At the DFT-r2SCAN level, an O atom (bonded to 2 In and 2 Zn; 3.96 Å from the defect) at interstitial H (charge +1; as a hydroxyl; nearest metals In at 2.6 Å, In at 2.6 Å, Ga at 2.8 Å, Zn at 3.1 Å and In at 3.1 Å) in amorphous InGaZnO4 of low density (5.53 g/cm³) (remark: such values missed their lab check; a learned potential made the glass; includes a lasting rearrangement of the glass) shows a ¹⁷O C_Q of 2.14 MHz and an electric field gradient asymmetry parameter of 0.69. At the ωB97M-V//r2SCAN+rVV10 level, the etch step (*O)3Si(CH3) + F(g) → (*O)3Si(CH2•) + HF(g) (F• taking H) on α-cristobalite SiO2(101) with 4.9 single silanols per nm² (1.63 nm² cell) (remark: r2SCAN+rVV10 missed its lab check on barriers; no saddle was found; semilocal DFT tends to lower or remove radicals' barriers) shows an effective activation energy Ea,eff (largest uphill climb from any state to a later one, desorption included) of 0.54 eV.